Calculations on interstitial C near SiO2 on the (0001) and (000-1) faces of 4H-SiC (2.4 Å into the 4H-SiC from interface 2, the C face, (000-1), of 4H-SiC against SiO2, bonded to 2 C at charge +2, bonded to 2 C + 2 Si at charge -2) with hybrid DFT (HSE06) (remark: one site in one model; this method missed its lab check) yield a vertical +1 → 0 trap level referenced to the VBM of 4H-SiC of 2.28 eV, an E(q = 0, geometry of q = +1) − E(q = 0, relaxed geometry) of 0.93 eV, a vertical 0 → +1 trap level referenced to the VBM of 4H-SiC of 0.60 eV, an E(q = +1, geometry of q = 0) − E(q = +1, relaxed geometry) of 0.75 eV and a total mass-weighted displacement, +1/0 of 1.6 amu^½ Å.